DFT results

In₅Sn₃ (space group P4/mmm), Ag dopant on an In site (AgIn) (site 1 of 3), 1 in every 20 substituted; r2SCAN; substitutional energy 0.24 eV
sodium aurate (space group Cmcm), Ni dopant on an Au site (NiAu), 1 in every 8 substituted; HLE16; total spin magnetic moment of the cell 1.002 μ_B; maximum atom-resolved spin moment 0.526 μ_B
ZnV₂O₄ (space group R3m), neutral O monovacancy (v_O) (site 2 of 4), 28-atom supercell, elemental reference states; WC (remark: doubtful: it includes the strain energy of another functional's geometry); energy of formation 5.93 eV
Y₂Co₂Ga(100) surface (space group Cmmm), 3.7 Å thick film; MACE-MPA-0 (machine-learned potential); surface energy 1.22 J m-2
Ti₄AlC₃ (space group P6₃/mmc); HSE06; D(E) averaged from about 0.4 eV below to about 0.4 eV above E_F 0.203 states/eV per atom
In₆Ga₂Bi (space group C2/m); LDA (remark: doubtful: it includes the strain energy of another functional's geometry); heat of formation 0.05 eV per atom
AlB₃N₂P₂ (space group Cm); rev-vdW-DF2; median optical transition energy E_med 5.609 eV
NbNi₃Se₄ (space group P-43m), Cu dopant on a Ni site (CuNi), 1 in every 12 substituted; r2SCAN; cell parameter a 5.529 Å; ⟨d_NN⟩ (dopant site, 4-fold coordination) 2.472 Å; change in cell volume per atom 0.598 %
La₂IrAu₃Al₄ (space group P-4m2), neutral Ir-on-La antisite (IrLa), 30-atom host supercell; r2SCAN; mean radial displacement of the defect's first coordination shell (positive outward) -0.017 Å; displacement d_max of the most displaced host atom 0.208 Å
SrRu₂P₂ (space group I4/mmm), neutral Ru-on-P antisite (RuP), 25-atom supercell, elemental reference states; PBEsol; energy of formation 4.13 eV
Ba₂MgS₂I₂ (space group I4/mmm); HSE06; elastic constant C44 13.63 GPa; ν_VRH 0.256; longitudinal sound velocity v_l (polycrystalline) 3.533 km/s; transverse sound velocity v_t of the polycrystalline aggregate 2.024 km/s; Θ_D (elastic) 211.0 K
TiTaGe (space group I4/mmm), Nb substituting for Ta, 1 in 10; AM05; D(E) averaged from about 0.4 eV below to about 0.4 eV above E_F 0.632 states/eV per atom